Calculated properties

Calculations on the point defect Ge_La in A-La2O3 (charge 0, spin 1/2, about C3v symmetry, nucleus: La with 7 O at 2.36 to 2.76 Å, 3.91 Å from the atom with the most spin, mean of 6 alike) with r2SCAN on HSE06 geometries (remark: this charge is never the stable one; the isotropic part lacks core polarization) yield an isotropic ¹³⁹La hyperfine coupling a of 7.64 MHz and an axial ¹³⁹La hyperfine coupling b (A∥ = a + 2b) of 1.33 MHz.